DFT results

We ran r2SCAN on amorphous 41.8In2O3-39.7GeO2-18.4ZnO (mol%) (remark: a learned potential made the glass) and found that its static dielectric constant is 14.7.
When amorphous 57ZrO2-35.5HfO2-7.5Al2O3 (mol%) is calculated with r2SCAN (remark: a learned potential made the glass), the static dielectric constant is 20.6.
We ran r2SCAN on amorphous Ge30Sb13As12Te45 (remark: a learned potential made the glass) and found that its static dielectric constant is 30.1.
When amorphous 69.1SnO2-24.5ZnO-6.4Ga2O3 (mol%) is calculated with r2SCAN (remark: a learned potential made the glass), the static dielectric constant is 13.9.
When amorphous 52.7La2O3-47.3HfO2 (mol%) is calculated with r2SCAN (remark: a learned potential made the glass), the static dielectric constant is 23.5.
We ran r2SCAN on amorphous 73.4HfO2-18.4Al2O3-8.2La2O3 (mol%) (remark: a learned potential made the glass) and found that its static dielectric constant is 16.0.
When amorphous 74.2GeO2-22.7TiO2-3.1Nb2O5 (mol%) is calculated with r2SCAN (remark: a learned potential made the glass), the static dielectric constant is 8.68.
We ran r2SCAN on amorphous 40.8La2O3-59.2BaO (mol%) (remark: a learned potential made the glass) and found that its static dielectric constant is 20.5.
We ran r2SCAN on amorphous Al0.5Ba0.24Hf0.18La0.08O1.033N0.291 (remark: a learned potential made the glass) and found that its static dielectric constant is 13.3.
We ran r2SCAN on amorphous 13ZrO2-87TeO2 (mol%) (remark: a learned potential made the glass) and found that its static dielectric constant is 21.4.
When amorphous 26.6Al2O3-46.8ZrO2-26.6HfO2 (mol%) is calculated with r2SCAN (remark: a learned potential made the glass), the static dielectric constant is 16.1.
When amorphous 65.8SiO2-17.4Al2O3-16.8B2O3 (mol%) is calculated with r2SCAN (remark: a learned potential made the glass), the static dielectric constant is 4.45.